- α-Al2O3 (#167), missing Al atom (v_{Al}), charge +1, spin 1, about C1 symmetry, nucleus: Al with 6 O at 1.82 to 1.98 Å, 1.93 Å from the atom with the most spin: DD-PBE0 on HSE06 geometries (remark: the state is in doubt) e²qQ/h of ²⁷Al 3.20 MHz, integrated spin magnetization in the atom's Voronoi volume -0.007 electrons
- elementary step SiClI2* → SiI2* + Cl* at the Co/Si-terminated (110) surface of CoSi2: rev-vdW-DF2 (remark: this method missed its lab check) activation energy (E_a) relative to the adsorbed reactant state 0.40 eV
- Si, interstitial Cu (Cu_{i}), net spin moment: 0 μB for charge +1, 1 μB for charge 0: HISS (remark: depends on the cell's size; such values missed their lab check) reorganization energy in charge state +1, from the optimized geometry of charge state 0 0.01 eV, electron–phonon coupling strength (Huang–Rhys factor) in charge state +1, from the geometry of charge state 0 0.23, effective phonon energy ħΩ in charge state +1, along the +1/0 configuration coordinate 38 meV, reorganization energy in charge state 0, from the optimized geometry of charge state +1 0.01 eV, electron–phonon coupling strength (Huang–Rhys factor) in charge state 0, from the geometry of charge state +1 0.22, effective phonon energy ħΩ in charge state 0, along the +1/0 configuration coordinate 37 meV
- C at an interstitial site near the interface between (1-100)-oriented 4H-SiC and its SiO2 overlayer, 0.2 Å into the 4H-SiC from interface 1, bonded to 1 C + 1 O at charge +2, bonded to 1 C + 1 O + 1 Si at charge -4: HSE06 (remark: one site in one model; its depth differs with its charge) total spin magnetization in charge state -2 0.00 Bohr magnetons, nearest-neighbor distance of the C atom, to O, charge state -2 1.137 angstrom, q_IAO(C), charge state -2 0.12 e